- W–InAlAs2(110) interface: r²SCAN with HSE06 band edges (remark: this method failed a lab check: a barrier's change between two contacts on one III–V crystal; this method failed a lab check: a barrier's change between two nitrides or other such compounds on Si or Ge) n-type Schottky barrier height 0.40 eV, p-type Schottky barrier height 0.96 eV
- monolayer GaSe on TiSe2: r²SCAN+rVV10 with HSE06 band edges (remark: this method failed a lab check: a barrier's change between two contacts, against spectra) n-type Schottky barrier height 2.005 eV, p-type Schottky barrier height 0.983 eV
- CrB2 on H-terminated diamond(001): r²SCAN with HSE06 band edges (remark: this method failed its lab check) n-type Schottky barrier height 5.00 eV, p-type Schottky barrier height 0.30 eV
- P42/mnm RuO2(110) on P21/c La2SiO5(010): r²SCAN+rVV10 with HSE06 band edges (remark: this method failed a lab check: a barrier's change between two metals on one substrate) n-type Schottky barrier height 4.08 eV, p-type Schottky barrier height 2.16 eV
- cubic YMg(100) on an orthorhombic Na3AgO2(001) substrate: r²SCAN+rVV10 with HSE06 band edges (remark: this method failed a lab check: a barrier's change between two metals on one substrate) n-type Schottky barrier height 0.12 eV, p-type Schottky barrier height 2.18 eV
- Pnma Co2Si(100) on Fm-3m CaF2(111): r²SCAN+rVV10 with HSE06 band edges (remark: this method failed a lab check: a barrier's change between two metals on one substrate) n-type Schottky barrier height 3.20 eV, p-type Schottky barrier height 6.29 eV
- P63/mmc NiSb(10-10) on R-3c LaAlO3(11-20): r²SCAN+rVV10 with HSE06 band edges (remark: this method failed a lab check: a barrier's change between two metals on one substrate) n-type Schottky barrier height 1.95 eV, p-type Schottky barrier height 3.29 eV
- tetragonal NbTe4(110) on a monoclinic SrGa4O7(001) substrate: r²SCAN+rVV10 with HSE06 band edges (remark: this method failed a lab check: a barrier's change between two metals on one substrate) n-type Schottky barrier height 1.32 eV, p-type Schottky barrier height 3.06 eV
- trigonal HfTe2(0001) on a tetragonal Ba2SnO4(001) substrate: r²SCAN+rVV10 with HSE06 band edges (remark: this method failed a lab check: a barrier's change between two metals on one substrate) n-type Schottky barrier height 3.43 eV, p-type Schottky barrier height 0.99 eV
- CoSi–Si(110) interface, with Te segregated at the interface: r²SCAN with HSE06 band edges (remark: this method failed its lab check) n-type Schottky barrier height 0.28 eV, p-type Schottky barrier height 0.84 eV
- Ti(11-20) contact to 1L WSi2N4: r²SCAN+rVV10 with HSE06 band edges (remark: this method failed a lab check: a barrier's change between two contacts, against spectra) n-type Schottky barrier height 0.115 eV, p-type Schottky barrier height 2.579 eV
- YIn3 on GaN(000-1): r²SCAN with HSE06 band edges (remark: this method failed its lab check) n-type Schottky barrier height 0.44 eV, p-type Schottky barrier height 2.71 eV
- hexagonal LaCu2(10-10) on a cubic TiPtGe(110) substrate: r²SCAN+rVV10 with HSE06 band edges (remark: this method failed a lab check: a barrier's change between two metals on one substrate) n-type Schottky barrier height 0.95 eV, p-type Schottky barrier height 0.55 eV
- Ni2P–SiGe(110) interface: r²SCAN with HSE06 band edges (remark: this method failed its lab check) n-type Schottky barrier height 0.68 eV, p-type Schottky barrier height 0.36 eV
- bcc Ta(110) on an α-Zn2SiO4(21-31) substrate: r²SCAN+rVV10 with HSE06 band edges (remark: this method failed a lab check: a barrier's change between two metals on one substrate) n-type Schottky barrier height 0.49 eV, p-type Schottky barrier height 4.36 eV
- Mg(0001) on a rhombohedral oxyfluoride-structured YOF(0001) substrate: r²SCAN+rVV10 with HSE06 band edges n-type Schottky barrier height 1.80 eV
- CoAl(110) on a fluorite-structured SrF2(110) substrate: r²SCAN+rVV10 with HSE06 band edges n-type Schottky barrier height 3.39 eV
- Rh(111) on a C(110) (diamond type) substrate: r²SCAN+rVV10 with HSE06 band edges n-type Schottky barrier height 4.09 eV
- α-FeSi2–Si(110) interface, with Pt segregated at the interface: r²SCAN with HSE06 band edges (remark: this method failed its lab check) n-type Schottky barrier height 0.69 eV, p-type Schottky barrier height 0.43 eV
- Pd3Sn–3C-SiC(110) interface: r²SCAN with HSE06 band edges (remark: this method failed its lab check) n-type Schottky barrier height 0.67 eV, p-type Schottky barrier height 1.55 eV
- hexagonal Sm(0001) on a cubic CaS(100) substrate: r²SCAN+rVV10 with HSE06 band edges (remark: this method failed a lab check: a barrier's change between two metals on one substrate; 4f levels left out) n-type Schottky barrier height 0.33 eV, p-type Schottky barrier height 3.06 eV
- CaAu5–4H-SiC(0001) interface: r²SCAN with HSE06 band edges (remark: this method failed its lab check) n-type Schottky barrier height 1.93 eV, p-type Schottky barrier height 1.20 eV
- Gd3Si5–Si(110) interface, with Sr segregated at the interface: r²SCAN with HSE06 band edges (remark: this method failed its lab check; 4f levels left out) n-type Schottky barrier height 0.42 eV, p-type Schottky barrier height 0.70 eV
- In(101) contact to 1L GaS: r²SCAN+rVV10 with HSE06 band edges (remark: this method failed a lab check: a barrier's change between two contacts, against spectra) n-type Schottky barrier height 0.48 eV, p-type Schottky barrier height 2.794 eV
- Gd5Si3–ZnO(0001) interface: r²SCAN with HSE06 band edges (remark: this method failed its lab check; 4f levels left out) n-type Schottky barrier height -0.47 eV, p-type Schottky barrier height 2.97 eV
- MAX-phase Ti2GaN(0001) on a hexagonal CdS(10-10) substrate: r²SCAN+rVV10 with HSE06 band edges (remark: this method failed a lab check: a barrier's change between two metals on one substrate) n-type Schottky barrier height 0.44 eV, p-type Schottky barrier height 1.75 eV
- Hf4CuSi4–SiGe(001) interface: r²SCAN with HSE06 band edges (remark: this method failed its lab check) n-type Schottky barrier height 0.47 eV, p-type Schottky barrier height 0.57 eV
- Er5Ga3 on c-BN(110): r²SCAN with HSE06 band edges (remark: this method failed its lab check; 4f levels left out) n-type Schottky barrier height 2.42 eV, p-type Schottky barrier height 3.36 eV
- Ru(0001) contact to 1L GaTe: r²SCAN+rVV10 with HSE06 band edges (remark: this method failed a lab check: a barrier's change between two contacts, against spectra) n-type Schottky barrier height 0.755 eV, p-type Schottky barrier height 1.368 eV
- α-Ti3SiC2(0001) on a rhombohedral KNdS2(0001) substrate: r²SCAN+rVV10 with HSE06 band edges (remark: this method failed a lab check: a barrier's change between two metals on one substrate; 4f levels left out) n-type Schottky barrier height 2.77 eV, p-type Schottky barrier height 0.31 eV
- V3Sb–ZnO(0001) interface: r²SCAN with HSE06 band edges (remark: this method failed its lab check) n-type Schottky barrier height -0.85 eV, p-type Schottky barrier height 3.35 eV
- Pb–AlP(001) interface: r²SCAN with HSE06 band edges (remark: this method failed a lab check: a barrier's change between two contacts on one III–V crystal; this method failed a lab check: a barrier's change between two nitrides or other such compounds on Si or Ge) n-type Schottky barrier height 1.01 eV, p-type Schottky barrier height 1.25 eV